Calculated properties

ZnN6 in P2_1/c (uniaxial strain ε = +1.5% along [010]) was studied in PBEsol+D3(BJ), where its computed Eg^dir equals 3.835 eV.

SrNiZnAl2 in I4mm was studied in optB88-vdW, where its formation energy equals -0.41 eV/atom.

ordered Zn0.5Cd0.25Hg0.25S0.75Se0.25 in Amm2 (ε_biax = +0.75% in the (100) plane) was studied in r2SCAN-L, where its total energy per atom referenced to zero strain equals 0.589 meV/atom and its average in-plane normal stress (+ tensile, − compressive) equals 0.790 GPa.

Within SevenNet-l3i5 (machine-learned potential), La4CS2 in Cmmm is found to have a volume of 28.1 A^3/atom.

Ca2Co2O5 in Ima2 was studied in v2-sregTM (remark: not the ground state), where its density of states N(E) averaged over approximately EF ± 0.4 eV equals 0.251 states/eV per atom, its spin polarization ratio near the Fermi energy equals -14.47 % and its maximum atom-resolved spin moment equals 2.833 μ_B.

PbZnS2 in Pmn21 (on the lattice of HgZnS2) was studied in PBEsol (remark: doubtful: a control may not isolate what it is meant to, or may not be quite as described), where its computed Eg equals 0.72 eV.

NaLi2Zr3Rh3Sn3 in Imm2 (pressurized to 6 GPa) was studied in PET-MAD-S 1.6+D3(BJ) (machine-learned potential), where its softest optical mode frequency at q = 0 (negative if unstable) equals 85.02 cm⁻¹.

ZnAg6Al in P-6m2 (lattice parameters set to MgAg6Al values) was studied in LDA (VWN), where its density of states N(E) averaged over approximately EF ± 0.2 eV equals 0.325 states/eV per atom.

Within LDA, LiCdTeI in R3m is found to have a hole effective mass (harmonic mean over directions) of 0.271 mₑ, an arithmetic mean of the Voigt and Reuss shear moduli of 7.67 GPa, a Hill Young's modulus EH of 21.15 GPa, a C11 of 48.83 GPa and a C12 of 29.79 GPa.

Cu2Sb-type MnAlGe (pressurized to 10 GPa) was studied in PBEsol (remark: without LO-TO splitting), where its top zone-centre optical mode equals 373 cm⁻¹.

AlSiP in R3m was studied in PBEsol (remark: without LO-TO splitting), where its top zone-centre optical mode equals 491 cm⁻¹.

Within r²SCAN, Ca4NBiTe in Cmcm is found to have a computed Eg^dir of 1.353 eV.